Simulation summary

AM05 gives Au4Pb4BiSb3 [P-43m] an energy of mixing from AuPbSb and AuPbBi in the F-43m structure of 0.510 meV/atom.
DFT-HSE06 predicts that BiPb$_{2}$Au$_{2}$Sb [P-4m2, No. 115] has an energy of mixing from AuPbSb and AuPbBi in the F-43m structure of -0.469 meV/atom.